When Sc3Bi2 (R-3m) is calculated with PET-OMAD-S (machine-learned potential), the atomic volume is 26 Å³/atom. When Ga2TeSe (R3m) is calculated with PBEsol+D3, the VRH shear modulus G is 18.87 GPa, the VRH Young's modulus is 47.82 GPa, the elastic stiffness constant C11 is 84.00 GPa, the elastic stiffness constant C12 is 23.69 GPa and the elastic stiffness constant C13 is 17.10 GPa. We ran r²SCAN on La4O4TeS (Cmmm) (+1.6% biaxial strain in the (100) plane) (remark: without LO-TO splitting) and found that its highest Γ-point phonon frequency is 530 cm⁻¹. When SrAlSi (P4/nmm) is calculated with GGA-PBEsol, the room-temperature resistivity is 30 μΩ·cm. When In3AlAs2Sb2 (P3m1) (-2% uniaxial strain along [0001]) is calculated with HSE, the computed energy band gap is 0.0 eV. We ran PET-OMat-S (machine-learned potential) on Ag2CdI4 (I-42m) (-2.4% biaxial strain in the (100) plane) (remark: without LO-TO splitting) and found that its highest Γ-point phonon frequency is 137 cm⁻¹. We ran PBEsol+SOC on InAl3As2Sb2 (R3m) (at 1.5 GPa) and found that its computed energy band gap is 0.3 eV. We ran HISS on IrKTe2 (P-3m1) and found that its computed direct band gap is 2.291 eV.